Simulation summary

crystal	symmetry	method	magnetization allowing for noncollinear spins [T]	energy gain of the most stable spin configuration, collinear or otherwise, over ferromagnetic alignment [meV per magnetic atom]
Ni2GeO4	Fd-3m	r2SCAN+U	0.00	4
MgNi4O8	R-3m	r2SCAN+U	0.00	5
VMg₂O₃	#164	r2SCAN+U	0.00	282